{"formula": "gas-phase dissociative ionization e⁻ + Se(OEt) → Se⁺ + OEt + 2 e⁻", "xc": "CCSD(T)//ωB97X-D3(BJ)", "remark": "not checked against measurements; a structure keeps a stray imaginary mode", "thermochemical threshold energy at 0 K [eV]": 11.98}
{"formula": "amorphous Al₂O₃ with 7.2 F atoms/nm²", "case": "Cl atom (bonded to Ta, and to Al of the surface; Cl-Ta 2.72 Å, Cl-surface Al 2.31 Å) of intact adsorbed TaCl5, adsorbed at an areal density of 0.90/nm²", "xc": "PBEsol ΔSCF on r²SCAN+rVV10 geometries", "remark": "its lab check passed, but had no case like this; one small patch, and a learned potential made the glass; the surface is metastable, as it has a lower form; a bond of the surface opens", "core-level Cl 2p3/2 binding energy (from the vacuum level of the adsorbate-free surface, calibrated to one measured line) [eV]": 205.28}
{"formula": "appearance of Cl⁺ from gaseous NF₂Cl under electron impact (co-products: NF₂ + 2 e⁻)", "xc": "PBE0-D3(BJ)//ωB97X-D3(BJ)", "remark": "not checked against measurements", "thermochemical threshold energy at 0 K [eV]": 14.39}
{"formula": "bare TiN(100) slab", "case": "reaction Ru(tmm)(CO)3 → Ru(tmm)(CO)2* + CO* (Ru(tmm)(CO)3 = tricarbonyl(trimethylenemethane)ruthenium) at a full inhibitor layer of butanethiol (bound by BuSH → C4H9S* + ½ H2; 5.6 per nm²), 1.78 nm² supercell", "xc": "r²SCAN+rVV10", "remark": "not checked against measurements; from a constrained structure, not a true saddle; its electronic state is in doubt; the inhibitors move aside, over an unknown barrier; the reference layer relaxed to a lower form", "activation barrier (from the adsorbed state) [eV]": 5.83}
{"formula": "methylated a-SiO₂ (SiOCH model) with 2.8 Si-CH₃ and 1.4 OH per nm²", "case": "reaction benzotriazole → C6H4N3* + H* (by N-H scission, opening one of the surface's Si-O bonds), in-plane cell area 1.45 nm², pressure of the gas 10 Pa", "xc": "transition-state theory on HSE06-D3(BJ)//r²SCAN+rVV10", "remark": "r2SCAN+rVV10 missed its lab check on sticking probabilities; one patch of a glass that a learned potential made; the slab may have a lower form; with estimated vibrations", "log10 of the rate constant of the reaction from the adsorbed state in s⁻¹ (250 °C)": -6.8}
{"formula": "tantalum nitride", "sg": "#187", "case": "Co diffusion via vacancies, substitutional on the N site, paired with V_N", "xc": "PBEsol on r²SCAN geometries", "remark": "not checked against measurements", "solute-vacancy binding energy (positive if they attract) [eV]": 1.45}
{"formula": "gaseous CrO(OH)", "case": "name: hydroxooxochromium", "xc": "ωB97M-V//ωB97X-D3(BJ)", "remark": "spin-contaminated", "Cr 3d share of the orbital emptied by vertical ionization [%]": 39, "Cr 4s share of the orbital emptied by vertical ionization [%]": 28, "O 2p share of the orbital emptied by vertical ionization [%]": 27, "share of the orbital emptied by vertical ionization that lies outside the free atoms' occupied shells [%]": 6, "root-mean-square radius of the orbital emptied by vertical ionization [Å]": 1.4}
{"formula": "reaction Ru(CO)5(g) → Ru(s) + 5/2 C(s) + 5/2 CO2(g)", "xc": "r²SCAN+rVV10//rev-vdW-DF2", "remark": "this method missed its lab check, putting depositions too far uphill", "electronic reaction energy [eV]": -3.01, "reaction free energy with each gas at 1 bar (200 °C) [eV]": -3.42, "reaction free energy with each gas at 1 bar (300 °C) [eV]": -3.51, "reaction free energy with each gas at 1 bar (400 °C) [eV]": -3.60}
{"formula": "aqueous cleavage of the Si-O bond of Si(OSi(OH)3)F2-OSi(OH)3 (a cluster model of SiO2) by F⁻", "case": "3 extra explicit H2O, [etchant] = 1 M, associative alternative to the lowest pathway found", "xc": "r²SCAN-D4/SMD//B3LYP-D4", "remark": "this method missed its lab check", "Gibbs energy barrier at 25 °C (largest rise from the reactants or any minimum reached first) [kJ/mol]": 53.6}
{"formula": "InGaZnO₄ with an amorphous structure", "case": "O atom (bonded to 3 In and 1 Ga; 3.83 Å from the defect) at an O vacancy holding one H (charge +1; as H on metal; the missing O was bonded to 1 In and 3 Ga; nearest metals Ga at 2.0 Å, Ga at 2.3 Å, Ga at 2.4 Å, In at 2.5 Å and Ga at 3.7 Å)", "xc": "HSE06 on r²SCAN geometries", "remark": "such values missed their lab check; a learned potential made the glass", "quadrupole coupling C_Q of ¹⁷O [MHz]": -2.38}
{"formula": "HfO₂ on SiO₂/Si(001)", "case": "O atom (bonded to 2 Si at 1.62 to 1.64 Å with an angle of 177°; 2.6 Å from the defect's centre; 0.2 Å into the Si from the Si/SiO2 interface at the channel's lower face) at an O vacancy (charge 0; 0.9 Å into the amorphous SiO2 from the Si/SiO2 interface at the channel's lower face) in a stack", "xc": "hybrid DFT (HSE06)", "remark": "one small model of the interface", "intrinsic-atomic-orbital (IAO) charge of O (ground state) [e]": -0.92}
{"formula": "Pca2_1 HfO₂ (011) slab in vacuum (8 cation layers)", "case": "c is the polar axis, 3 O exchanged for 2 N, 1× per 37 Å² on each surface", "xc": "LDA on r²SCAN+rVV10 geometries", "remark": "not checked against measurements", "energy of the crystal that it was cut from relative to the bulk monoclinic (P21/c) phase [meV per cation]": 48.6, "vacuum level at the polarization's positive face minus that at its negative face [eV]": -1.07}